VRb2Cl4Br2(100) slab [I4/mmm, no. 139], 10.6 Å slab
functional: GGA-PBEsol
density of states within about 0.2 eV of the Fermi level: 0.774 states/eV per atom
spin polarisation near the Fermi level: 100 %
largest spin moment on one atom: 1.078 μB

ZnCu4La5 [P4/mmm, no. 123]
functional: vdW-DF
density of states within about 0.2 eV of the Fermi level: 1.052 states/eV per atom